Calculated properties

La8NiRh2C in P2/m; r2SCAN; absorption cross section per particle volume (C$_{abs}$/V) for a small sphere immersed in water, 400 to 700 nm: 19 μm²/μm³; absorption cross section per particle volume (C$_{abs}$/V) for a small sphere immersed in water, 700 to 1350 nm: 5.9 μm²/μm³
Au1 Ge3 Sc3 in C2/m, No. 12; r2SCAN; absorption cross section per particle volume (C$_{abs}$/V) for a small sphere immersed in water, 400 to 700 nm: 13 μm²/μm³; absorption cross section per particle volume (C$_{abs}$/V) for a small sphere immersed in water, 700 to 1350 nm: 6.3 μm²/μm³
Al1 Au4 Ge3 La2 in P$\bar{4}$m2, No. 115; r2SCAN; absorption cross section per particle volume (C$_{abs}$/V) for a small sphere immersed in water, 400 to 700 nm: 15 μm²/μm³; absorption cross section per particle volume (C$_{abs}$/V) for a small sphere immersed in water, 700 to 1350 nm: 6.8 μm²/μm³
Bi5 Hf1 Y3 in P6$_3$/mcm, No. 193; r2SCAN+rVV10; absorption cross section per particle volume (C$_{abs}$/V) for a small sphere immersed in water, 400 to 700 nm: 12 μm²/μm³; absorption cross section per particle volume (C$_{abs}$/V) for a small sphere immersed in water, 700 to 1350 nm: 4.0 μm²/μm³
C2 O1 Y6 in C2/m, No. 12; r2SCAN+rVV10; absorption cross section per particle volume (C$_{abs}$/V) for a small sphere immersed in water, 400 to 700 nm: 23 μm²/μm³; absorption cross section per particle volume (C$_{abs}$/V) for a small sphere immersed in water, 700 to 1350 nm: 10 μm²/μm³
ruthenium monosilicide in Pnma, No. 62; r2SCAN; absorption cross section per particle volume (C$_{abs}$/V) for a small sphere immersed in water, 400 to 700 nm: 11 μm²/μm³; absorption cross section per particle volume (C$_{abs}$/V) for a small sphere immersed in water, 700 to 1350 nm: 4.9 μm²/μm³
Al20 V2 Y1 in Fd$\bar{3}$m, No. 227; r2SCAN; absorption cross section per particle volume (C$_{abs}$/V) for a small sphere immersed in water, 400 to 700 nm: 10 μm²/μm³; absorption cross section per particle volume (C$_{abs}$/V) for a small sphere immersed in water, 700 to 1350 nm: 2.4 μm²/μm³
Er2Rh3Ge in R-3m; r2SCAN; absorption cross section per particle volume (C$_{abs}$/V) for a small sphere immersed in water, 400 to 700 nm: 15 μm²/μm³; absorption cross section per particle volume (C$_{abs}$/V) for a small sphere immersed in water, 700 to 1350 nm: 3.6 μm²/μm³
Nb5GaSi2 in I4/mcm; r2SCAN; absorption cross section per particle volume (C$_{abs}$/V) for a small sphere immersed in water, 400 to 700 nm: 12 μm²/μm³; absorption cross section per particle volume (C$_{abs}$/V) for a small sphere immersed in water, 700 to 1350 nm: 4.7 μm²/μm³
Mg4ZnIn5 in P4/mmm; r2SCAN; absorption cross section per particle volume (C$_{abs}$/V) for a small sphere immersed in water, 400 to 700 nm: 4.8 μm²/μm³; absorption cross section per particle volume (C$_{abs}$/V) for a small sphere immersed in water, 700 to 1350 nm: 2.0 μm²/μm³
Cu1 In1 Sr2 in Amm2, No. 38; r2SCAN; absorption cross section per particle volume (C$_{abs}$/V) for a small sphere immersed in water, 400 to 700 nm: 38 μm²/μm³; absorption cross section per particle volume (C$_{abs}$/V) for a small sphere immersed in water, 700 to 1350 nm: 8.1 μm²/μm³
Bi1 Mg4 Ni1 in Immm, No. 71; r2SCAN; absorption cross section per particle volume (C$_{abs}$/V) for a small sphere immersed in water, 400 to 700 nm: 12 μm²/μm³; absorption cross section per particle volume (C$_{abs}$/V) for a small sphere immersed in water, 700 to 1350 nm: 4.2 μm²/μm³
ScHf3Co2 in Pmc21; r2SCAN; absorption cross section per particle volume (C$_{abs}$/V) for a small sphere immersed in water, 400 to 700 nm: 11 μm²/μm³; absorption cross section per particle volume (C$_{abs}$/V) for a small sphere immersed in water, 700 to 1350 nm: 4.9 μm²/μm³
HfVFe4 in F-43m; r2SCAN; absorption cross section per particle volume (C$_{abs}$/V) for a small sphere immersed in water, 400 to 700 nm: 13 μm²/μm³; absorption cross section per particle volume (C$_{abs}$/V) for a small sphere immersed in water, 700 to 1350 nm: 3.5 μm²/μm³
tin monophosphide in P4/mmm, No. 123; r2SCAN; absorption cross section per particle volume (C$_{abs}$/V) for a small sphere immersed in water, 400 to 700 nm: 7.9 μm²/μm³; absorption cross section per particle volume (C$_{abs}$/V) for a small sphere immersed in water, 700 to 1350 nm: 2.8 μm²/μm³
Ga3 Sm5 in P4/ncc, No. 130; r2SCAN; absorption cross section per particle volume (C$_{abs}$/V) for a small sphere immersed in water, 400 to 700 nm: 22 μm²/μm³; absorption cross section per particle volume (C$_{abs}$/V) for a small sphere immersed in water, 700 to 1350 nm: 4.9 μm²/μm³
Au9 Ca3 Sb2 in Immm, No. 71; r2SCAN; absorption cross section per particle volume (C$_{abs}$/V) for a small sphere immersed in water, 400 to 700 nm: 22 μm²/μm³; absorption cross section per particle volume (C$_{abs}$/V) for a small sphere immersed in water, 700 to 1350 nm: 4.4 μm²/μm³
Zr3PdPt2Al3 in P-62m; r2SCAN; absorption cross section per particle volume (C$_{abs}$/V) for a small sphere immersed in water, 400 to 700 nm: 14 μm²/μm³; absorption cross section per particle volume (C$_{abs}$/V) for a small sphere immersed in water, 700 to 1350 nm: 4.0 μm²/μm³
La1 Se4 Sr2 Y1 in P2/m, No. 10; r2SCAN+rVV10; absorption cross section per particle volume (C$_{abs}$/V) for a small sphere immersed in water, 400 to 700 nm: 10 μm²/μm³; absorption cross section per particle volume (C$_{abs}$/V) for a small sphere immersed in water, 700 to 1350 nm: 31 μm²/μm³
Ga1 Ir4 Ta3 in Pmmm, No. 47; r2SCAN; absorption cross section per particle volume (C$_{abs}$/V) for a small sphere immersed in water, 400 to 700 nm: 10 μm²/μm³; absorption cross section per particle volume (C$_{abs}$/V) for a small sphere immersed in water, 700 to 1350 nm: 6.6 μm²/μm³
In3 Rh1 Sc3 Sn2 in P$\bar{6}$2m, No. 189; r2SCAN; absorption cross section per particle volume (C$_{abs}$/V) for a small sphere immersed in water, 400 to 700 nm: 9.5 μm²/μm³; absorption cross section per particle volume (C$_{abs}$/V) for a small sphere immersed in water, 700 to 1350 nm: 3.8 μm²/μm³
Cu1 Lu1 Sb2 in P4/nmm, No. 129; r2SCAN; absorption cross section per particle volume (C$_{abs}$/V) for a small sphere immersed in water, 400 to 700 nm: 12 μm²/μm³; absorption cross section per particle volume (C$_{abs}$/V) for a small sphere immersed in water, 700 to 1350 nm: 6.1 μm²/μm³
Ag1 Cu1 Zn1 Zr1 in F$\bar{4}$3m, No. 216; r2SCAN; absorption cross section per particle volume (C$_{abs}$/V) for a small sphere immersed in water, 400 to 700 nm: 18 μm²/μm³; absorption cross section per particle volume (C$_{abs}$/V) for a small sphere immersed in water, 700 to 1350 nm: 6.7 μm²/μm³
Au4 Bi1 Sb1 in Amm2, No. 38; r2SCAN; absorption cross section per particle volume (C$_{abs}$/V) for a small sphere immersed in water, 400 to 700 nm: 14 μm²/μm³; absorption cross section per particle volume (C$_{abs}$/V) for a small sphere immersed in water, 700 to 1350 nm: 4.2 μm²/μm³
Cu1 Nb5 Rh6 in Immm, No. 71; r2SCAN; absorption cross section per particle volume (C$_{abs}$/V) for a small sphere immersed in water, 400 to 700 nm: 9.0 μm²/μm³; absorption cross section per particle volume (C$_{abs}$/V) for a small sphere immersed in water, 700 to 1350 nm: 3.2 μm²/μm³
MgRh4Zn2Si in P4/mmm; r2SCAN; absorption cross section per particle volume (C$_{abs}$/V) for a small sphere immersed in water, 400 to 700 nm: 17 μm²/μm³; absorption cross section per particle volume (C$_{abs}$/V) for a small sphere immersed in water, 700 to 1350 nm: 7.4 μm²/μm³
P1 Pt1 Zr2 in P2$_1$/m, No. 11; r2SCAN; absorption cross section per particle volume (C$_{abs}$/V) for a small sphere immersed in water, 400 to 700 nm: 12 μm²/μm³; absorption cross section per particle volume (C$_{abs}$/V) for a small sphere immersed in water, 700 to 1350 nm: 6.2 μm²/μm³
Pt9 Sc2 Zn1 in P4/mmm, No. 123; r2SCAN; absorption cross section per particle volume (C$_{abs}$/V) for a small sphere immersed in water, 400 to 700 nm: 8.7 μm²/μm³; absorption cross section per particle volume (C$_{abs}$/V) for a small sphere immersed in water, 700 to 1350 nm: 5.1 μm²/μm³
B18 Ca2 Sr1 in P4/mmm, No. 123; r2SCAN; absorption cross section per particle volume (C$_{abs}$/V) for a small sphere immersed in water, 400 to 700 nm: 2.9 μm²/μm³; absorption cross section per particle volume (C$_{abs}$/V) for a small sphere immersed in water, 700 to 1350 nm: 0.04 μm²/μm³
V4GeC2 in Cmcm; r2SCAN; absorption cross section per particle volume (C$_{abs}$/V) for a small sphere immersed in water, 400 to 700 nm: 14 μm²/μm³; absorption cross section per particle volume (C$_{abs}$/V) for a small sphere immersed in water, 700 to 1350 nm: 4.3 μm²/μm³
SrPd3Al2 in P6/mmm; r2SCAN; absorption cross section per particle volume (C$_{abs}$/V) for a small sphere immersed in water, 400 to 700 nm: 27 μm²/μm³; absorption cross section per particle volume (C$_{abs}$/V) for a small sphere immersed in water, 700 to 1350 nm: 4.1 μm²/μm³
As1 La3 P2 in I4/mmm, No. 139; r2SCAN+rVV10; absorption cross section per particle volume (C$_{abs}$/V) for a small sphere immersed in water, 400 to 700 nm: 10 μm²/μm³; absorption cross section per particle volume (C$_{abs}$/V) for a small sphere immersed in water, 700 to 1350 nm: 4.7 μm²/μm³